DFT results

ScSi2NbO8 (I-4m2), on the lattice of LuSi2NbO8 / DFT (PBEsol) / electron effective mass 1.96 electron masses
soda niter (NNaO3) / DFT (PBE) / calculated smallest direct gap 3.250 eV
InTi (P4/mmm, No. 123) / DFT (PBE) (remark: without LO-TO splitting) / highest zone-center phonon 226 cm⁻¹
Br4MgZn (Cmmm, No. 65) / RPBE / hole mass (harmonic mean over directions) 1.609 m_e
MoNaS3 (Pm-3m, No. 221) / PET-MAD-S 1.6 (machine-learned potential) / shear modulus (Hill average) 20.47 GPa / Young's modulus (Hill average) 57.20 GPa / elastic constant C11 180.4 GPa / elastic constant C12 49.25 GPa / elastic constant C44 6.81 GPa / Poisson's ratio (Hill average) 0.398
scheelite-type NaO4Tc / B3LYP / calculated smallest direct gap 4.579 eV
Ta4NbC5 (I4/mmm), at 8 GPa / DFT (PBE) / lattice constant a 3.141 Å / lattice constant c 22.20 Å / density 13.30 g/cm³ / mean distance to the nearest neighbour 2.213 Å / shortest distance from Nb to its first shell of neighbours 2.221 Å / longest distance from Nb to its first shell of neighbours 2.230 Å
C2SiTa (P63mc, No. 186) / SevenNet-l3i5 (machine-learned potential) / volume 12.4 Å³ per atom
GaInTe2 (P-6m2, No. 187) / SevenNet-l3i5+D3(BJ) (machine-learned potential) / bulk modulus 27 GPa
CoNiRuSi6 (P3m1, No. 156), +1% uniaxial strain along [1-100] / DFT (PBEsol) / mean transverse strain -0.349 %
Sn5Ge3 (Cm), Cm order with 38% unlike pairs / DFT (r2SCAN) / density of states within about 0.2 eV of the Fermi level 0.092 states/eV per atom / energy relative to the Cm order with 75% unlike pairs 37.28 meV/atom
CO5Sb2 (Imm2, No. 44) / r2SCAN+D3(BJ) (remark: doubtful: it includes the strain energy of another functional's geometry) / formation energy -1.24 eV per atom
MoN2Zr (P63/mmc, No. 194) / DFT (PBEsol) / formation energy -1.10 eV per atom
L10 FeNi (P4/mmm, No. 123), -1.2% biaxial strain in the (001) plane / DFT-LDA / density of states within about 0.2 eV of the Fermi level 0.761 states/eV per atom / mean Fermi velocity 3.925 10⁵ m/s / spin polarisation near the Fermi level -13.78 % / largest spin moment on one atom 2.355 μB; vs lab value: unstrained Fe0.5Ni0.5 (alloy, Fm-3m): ordered moment = 2.6 μB (for Fe, neutron diffraction and magnetometry)
CFe3 (Pnma, No. 62), -1.6% biaxial strain in the (001) plane / DFT (PBEsol) / longest distance from Fe to its first shell of neighbours 1.963 Å / strain normal to the (001) plane 1.810 %
Al7GaZn4 (R3m, No. 160) / MACE-MPA-0 (machine-learned potential) / elastic constant C44 19.23 GPa
HfZrGe2O8 (P422) / DFT (PBEsol) / lattice constant a 5.098 Å / lattice constant c 4.692 Å / density 7.394 g/cm³ / mean distance to the nearest neighbour 1.859 Å / shortest distance from Ge to its first shell of neighbours 1.793 Å / longest distance from Ge to its first shell of neighbours 1.793 Å
SrTiO3 (R3m) / WC (remark: doubtful) / hole mass (harmonic mean over directions) 1.118 m_e
C7Sn (P-43m, No. 215) / DFT (PBE) / electron effective mass 0.48 electron masses
BrFeNiSb (P3m1, No. 156) / DFT (PBEsol) / magnetic moment 0.51 μB per atom
GeI2LaY, 2D sheet / DFT (PBEsol) (remark: doubtful: the gap is so narrow that the bands may be inverted) / hole mass (harmonic mean over directions) 0.457 m_e
PbSSeSn (Pmm2, No. 25), -2.25% biaxial strain in the (001) plane / DFT (PBE) / longest distance from S to its first shell of neighbours 3.414 Å / strain normal to the (001) plane 2.147 %
LuO3Y (P3m1, No. 156), -3% biaxial strain in the (0001) plane / DFT (r2SCAN) / lattice constant a 3.511 Å / lattice constant c 17.99 Å / density 8.092 g/cm³ / mean distance to the nearest neighbour 2.206 Å / shortest distance from O to its first shell of neighbours 2.122 Å / longest distance from O to its first shell of neighbours 2.529 Å
MoS4W, 2D sheet / DFT (r2SCAN) / electron affinity 4.03 eV